Calculated properties

| formula | space group | case | method | remark | result |
|---|---|---|---|---|---|
| NbVAu8 | Cmmm, orthorhombic | - | PET-OMat-S (machine-learned potential) | - | lowest optical-branch frequency at the BZ center (negative for an imaginary mode) 39.21 cm-1 |
| In2Ga2TeSe5 | Cm, monoclinic | - | rVV10 | - | isotropic shear modulus μ (Hill approximation) 14.26 GPa; E_Hill 37.40 GPa; highest zone-center phonon frequency of the computed cell 251.1 cm-1; ΔH_mix relative to InGaSe3 (Cmc21) and InGaTe3 (Cmc21) 1.366 meV atom⁻¹; ν (Hill average) 0.311 |
| SrAuP | P63/mmc | on the lattice of SrAuAs | PET-OMat-S (machine-learned potential) | - | lowest optical-branch frequency at the BZ center (negative for an imaginary mode) 42.79 cm-1 |
| Na2Li2ZrO4 | C2/m, monoclinic | - | DFT-PBEsol | - | static ε_r 11 |
| Ir2PdGa3 | P4/mmm, tetragonal | - | PET-OMat-S (machine-learned potential) | - | isotropic shear modulus μ (Hill approximation) 53.58 GPa; E_Hill 146.0 GPa; elastic stiffness constant C11 289.0 GPa; elastic stiffness constant C12 102.3 GPa; elastic stiffness constant C13 152.3 GPa; elastic stiffness constant C33 204.4 GPa |
| GeSiC | P3m1 | -3% uniaxial strain along [0001] | MACE-MPA-0 (machine-learned potential) | - | strain energy E_s 5.578 meV atom⁻¹; uniaxial stress (tension positive) -4.240 GPa |
| NaAgAl2S4 | I-4, tetragonal | (001)-plane biaxial strain: +1% | hybrid DFT (HSE06) | - | calculated bandgap energy 3.5 eV |
| LiTiIrSn | F-43m | - | DFT (r2SCAN) | - | unit-cell parameter a 6.275 angstrom; density 9.832 g/cc; avg. NN distance r_NN 2.717 angstrom; average distance from Sn to its 8 nearest neighbors 2.717 angstrom |
| RbKS5 | Cm | - | EV93 | doubtful | reciprocal of the direction-averaged inverse hole effective mass 2.964 m₀ |
| CaCd2PdPt | Cmcm | - | PET-MAD-S 1.6 (machine-learned potential) | - | ΔE_f -0.6 eV atom⁻¹ |
| SrCu2O3 | Cmmm, orthorhombic | - | MACE-MPA-0 (machine-learned potential) | - | atomic volume 14 Å³/atom |
| KRbTl2O2 | Cm, monoclinic | -2.4% biaxial strain in (010), no Poisson relaxation | DFT-PBEsol | - | strain energy E_s 5.071 meV atom⁻¹; ⟨σ_∥⟩ (tension positive) -1.500 GPa |
| ThCr2Si2-type GdIr2Si2 | - | - | PBEsol+U | - | density of states within about 0.4 eV of the Fermi energy 0.338 states/eV per atom; maximum atom-resolved spin moment 6.927 μB |
| BaSrCu4 | Immm, orthorhombic | - | DFT (LDA) | doubtful: it includes the strain energy of another functional's geometry | ΔE_f 0.0 eV atom⁻¹ |
| Be2Cd2HgS5 | R3m, rhombohedral | - | DFT-PBEsol | - | reciprocal of the direction-averaged inverse hole effective mass 0.362 m₀; isotropic shear modulus μ (Hill approximation) 22.33 GPa; E_Hill 60.29 GPa; elastic stiffness constant C11 87.55 GPa; elastic stiffness constant C12 45.21 GPa |
| ScZrRuPt | F-43m | - | SOGGA | - | lowest optical-branch frequency at the BZ center (negative for an imaginary mode) 115.3 cm-1 |